{"compound": "cubic aluminum arsenide", "system": "Be_Al-Va_As pair, net charge +2 e", "method": "DFT-r2SCAN", "3-atom average of the As net atomic charge (Bader) at 2.8 Å from the defect center [e]": -2.04, "3-atom average of the Al net atomic charge (Bader) at 3.8 Å from the defect center [e]": 1.89, "6-atom average of the Al net atomic charge (Bader) at 4.1 Å from the defect center [e]": 2.00, "2-atom average of the As net atomic charge (Bader) at 4.3 Å from the defect center [e]": -1.98, "3-atom average of the Al net atomic charge (Bader) at 4.8 Å from the defect center [e]": 1.99, "3-atom average of the As net atomic charge (Bader) at 5.4 Å from the defect center [e]": -1.99}
{"compound": "CuAu-I ordered InGaAs2", "space_group": "P-4m2", "system": "Ag on Ga's site, In and Ga in alternate (001) planes (the real alloy is mostly random), charge 0, atom: As with 1 Ga at 2.42 Å, 1 Ag at 2.56 Å and 2 In at 2.61 Å, 2.6 Å from the defect", "method": "DFT-r2SCAN", "remark": "the ground state's spin is unsure", "net Bader charge on As in the ground state [e]": -0.60, "change in As Bader charge relative to the perfect crystal [e]": 0.09}
{"compound": "NiSi", "space_group": "Pnma", "system": "As on Si's site, MnP type structure, 96-site supercell", "method": "DFT-r2SCAN", "q_Bader(As) [e]": -0.12, "shortest arsenic-nickel distance [Å]": 2.29, "coordination number of As": 6, "relaxation volume [Å³]": 3.9, "minimum principal value of the elastic dipole tensor P_ij [eV]": 3.9, "intermediate principal component of the force-dipole tensor [eV]": 4.6}
{"compound": "bare InAs (110) substrate", "system": "surface As atom (bonded to H and 3 In; 0.4 Å below the adsorbate-free surface's top heavy atom) beside the adsorbed product of the step MeOH → OMe* + H* (MeOH dissociates at a bond to H), adsorbed at a surface density of 0.64 × 10¹⁴ per cm²", "method": "r2SCAN on r2SCAN+rVV10 geometries", "remark": "the product may have lower forms", "net Bader charge of the arsenic atom in the ground state [e]": -0.35, "Bader charge on core-ionised As, counting the hole's positive charge [e]": -0.40}